Simulation summary

Within r2SCAN meta-GGA, an In atom (bonded to 6 O; 3.77 Å from the defect) at an O vacancy holding one H (charge +1; as H on metal; the missing O was bonded to 2 Ga and 1 Zn; nearest metals Ga at 1.8 Å, Ga at 2.0 Å, Zn at 2.7 Å, Zn at 2.9 Å and Zn at 3.2 Å) in amorphous InGaZnO4 (cooled at 3 K/ps) (remark: not checked against measurements; a learned potential made the glass; without the cell's charged background, about 0.2 eV higher per unit of positive charge; with the core hole its sign may differ) is found to have an In 1s XPS binding energy shift (initial-state approximation) referenced to the mean of all In sites in the defect-free film of -0.27 eV and an initial-state indium 1s core-electron binding energy minus that of the same atom without the defect of -0.41 eV.